Simulation summary

| compound | space group | functional | result | measured |
|---|---|---|---|---|
| Mg15Te4Se11 | P-3m1 | r2SCAN meta-GGA | theoretical density 4.39 g/cm³; E_compound − E_competing phases 53 meV/atom; E_coh per atom 3.39 eV atom⁻¹ | - |
| Nb4 O5 | P4_2/nmc, No. 137 | r2SCAN meta-GGA | theoretical density 7.02 g/cm³; E_compound − E_competing phases 14 meV/atom; E_coh per atom 6.85 eV atom⁻¹ | - |
| Ni1 Se1 Te1 | P3m1, No. 156 | r2SCAN+rVV10 | theoretical density 7.29 g/cm³; E_compound − E_competing phases 7 meV/atom; E_coh per atom 3.66 eV atom⁻¹; DOS(EF) 0.41 per eV per atom | Ni1 Se1 Te1 (kitkaite, P-3m1): density 7.22 g/cm³ (natural mineral) |
| Mg2SnSe4 | P4122 | r2SCAN+rVV10 | theoretical density 4.62 g/cm³; E_compound − E_competing phases 33 meV/atom; E_coh per atom 3.54 eV atom⁻¹ | - |
| Ba2 Ga12 La5 Sr1 | Pmm2, No. 25 | r2SCAN+rVV10 | theoretical density 5.84 g/cm³; E_compound − E_competing phases 47 meV/atom; E_coh per atom 3.87 eV atom⁻¹; DOS(EF) 0.64 per eV per atom | - |
| Ba2OTe | P4/nmm | r2SCAN meta-GGA | theoretical density 5.37 g/cm³; E_compound − E_competing phases -46 meV/atom; E_coh per atom 4.78 eV atom⁻¹ | - |
| Fe3GaSi2 | P6/mmm | r2SCAN meta-GGA | theoretical density 6.01 g/cm³; E_compound − E_competing phases 15 meV/atom; E_coh per atom 4.57 eV atom⁻¹; DOS(EF) 0.26 per eV per atom | - |
| Al9 Co10 Mn1 | P2_1/m, No. 11 | r2SCAN meta-GGA | theoretical density 6.46 g/cm³; E_compound − E_competing phases 8 meV/atom; E_coh per atom 4.63 eV atom⁻¹; DOS(EF) 0.26 per eV per atom | - |